Computed values

DFT (PBEsol) predicts that the (100) surface of V10Co in C2/m (10.4 Å film) has a specific surface energy of 3.18 J m-2. hybrid DFT (HSE06) predicts that Pb substituting for Si in Ag2ZnSiO4 in Pc (1 in 4) has a calculated E_gap (HOMO-LUMO) of 1.515 eV. hybrid DFT (HSE06) predicts that the Co_Rh[0] defect in La8Rh3Co in R-3m, #166 (24-atom cell) has a D(E) averaged from about 0.4 eV below to about 0.4 eV above EF of 0.795 states/eV per atom. r²SCAN+SOC gives the V_Sb[0] defect (site 1 of 3) in Sr2MgIr3Sb4 in P-4m2, #115 (30-atom cell, from the pure elements) (remark: doubtful: it includes the strain energy of another functional's geometry) a ΔEf of 2.49 eV. DFT-LDA predicts that the Al_Ga defect in Y2GaSnGe in P21/m, #11 (1 in 6) has a D(E) averaged from about 0.4 eV below to about 0.4 eV above EF of 0.549 states/eV per atom. HSE12s predicts that the V_Mg[0] defect in MgPd4Zn3 in P4/mmm, #123 (32-atom cell) has a D(E) averaged from about 0.4 eV below to about 0.4 eV above EF of 0.189 states/eV per atom. hybrid DFT (HSE06) gives the (110) surface of RuRh2Pd in P4/mmm (7.6 Å film) a calculated band gap of 0.00 eV. DFT (r2SCAN) gives the (110) surface of OsRuP4 in P2/m (12.6 Å film) a specific surface energy of 1.70 J m-2. TASK gives Fr5HF4 in I4/m, #87 (remark: doubtful) a hole eff. mass (directional harmonic avg.) of 1.821 mₑ. PET-OMat-S (machine-learned potential) gives MnFe7B8 in Cm, #8 an isotropic shear modulus μ (Hill approximation) of 146.8 GPa, an E_VRH of 367.7 GPa, a maximum zone-centre phonon frequency ω_max of the modelled cell of 760.0 cm⁻¹, a mixing enthalpy with respect to Pnma MnB and Pnma FeB of 2.269 meV atom⁻¹, a polycrystalline Poisson's ratio ν (Hill average) of 0.252 and a polycrystalline longitudinal sound velocity of 8.024 km/s. HSEsol gives orthorhombic MnAl6 a D(E) averaged from about 0.4 eV below to about 0.4 eV above EF of 0.215 states/eV per atom. hybrid DFT (HSE06) predicts that a (100)-oriented surface of ScHf2Si2 in P4/mbm, #127 (10.5 Å film) has a calculated band gap of 0.00 eV. DFT (r2SCAN) predicts that the Vac_V[0] defect (site 3 of 3) in TiNb2V3N6 in P1, #1 (36-atom cell, from the pure elements) (remark: doubtful: it includes the strain energy of another functional's geometry) has a ΔEf of -0.03 eV. DFT (PBEsol) gives the V_As[0] defect (site 4 of 4) in a sheet of GeAs2 (germanium diarsenide) (48-atom cell) an IP of 4.91 eV. hybrid DFT (HSE06) gives a neutral O interstitial in YScAuAg in F-43m (32-atom cell) a D(E) averaged from about 0.4 eV below to about 0.4 eV above EF of 0.522 states/eV per atom. DSH predicts that the H_O defect (site 3 of 3) in Ta2Cr2O11 in R-3m, #166 (1 in 22) has a calculated E_gap (HOMO-LUMO) of 3.334 eV and a net spin magnetization integrated over the cell of 1 μB. HSE06+D3 predicts that a sheet of HfS2Br2 in C2/m (2 layers) has a calculated Eg (direct) of 2.734 eV. DFT (r2SCAN) predicts that the Ge_Al defect in In3AlAsSb3 in Pmm2, #25 (1 in 4) (remark: doubtful) has a ΔE_sub of 1.25 eV. hybrid DFT (HSE06) gives a (010)-oriented surface of K2ZrF6 (potassium fluorozirconate) in C2/c, #15 (11.4 Å film) an IP of 8.61 eV. DFT (PBEsol) gives a (10-10)-oriented surface of CoO (cobalt(II) oxide) in P63mc, #186 (9.3 Å film) (remark: not the ground state) a specific surface energy of 0.43 J m-2. hybrid DFT (HSE06) predicts that a (001)-oriented surface of Zr3CoGe2 in Pnma, #62 (10.4 Å film) (remark: doubtful: it includes the strain energy of another functional's geometry) has a specific surface energy of 1.88 J m-2. hybrid DFT (HSE06) gives the Zn_Pd defect (next to 7 Mg, 6 Pd and 1 Sn) in Mg5Pd6Sn in P2/m, #10 (1 in 12) (remark: doubtful: it includes the strain energy of another functional's geometry) a ΔE_sub of 1.47 eV. DFT (r2SCAN) predicts that a neutral As-on-Al antisite (next to 3 As and 1 Sb) in Al6As5Sb in C222 (24-atom cell) has a mean radial displacement of the defect's first coordination shell (positive outward) of 0.121 angstrom and a largest displacement magnitude among host-lattice atoms of 0.253 angstrom. DFT (r2SCAN) predicts that the Pb_Cu defect in CuHg2GaTe4 in I-42m, #121 (1 in 4) (remark: doubtful) has a ΔE_sub of 0.98 eV. DFT (r2SCAN) predicts that RhCoPt2 in R-3m has a total magnetic moment per atom of 0.91 μB/atom. DFT-LDA predicts that a (100)-oriented surface of ZnIn2GeN4 in I-42m, #121 (4.8 Å film) has a work function of 6.13 eV. r²SCAN+D3(BJ) gives KLi2F3 in I4/mmm, #139 a hole eff. mass (directional harmonic avg.) of 2.095 mₑ. HSE12s gives a (010)-oriented film of Ce2Ru2Al (about 10 Å thick, with Lu for the outermost Ce) a calculated band gap of 0.00 eV. DFT-LDA gives a (100)-oriented surface of SrAuCuGe2 in I-4m2, #119 (6.5 Å film) a D(E) averaged from about 0.2 eV below to about 0.2 eV above EF of 0.486 states/eV per atom. DFT (PBEsol) predicts that the (11-20) surface of wurtzite AlP in P63mc (11.6 Å film) has an IP of 5.78 eV. r²SCAN+D3(BJ) gives NbTe2Se in Pm a D(E) averaged from about 0.4 eV below to about 0.4 eV above EF of 0.456 states/eV per atom. vdW-DF-C09 gives IrPt2Al4 in C2/m, #12 a D(E) averaged from about 0.4 eV below to about 0.4 eV above EF of 0.144 states/eV per atom.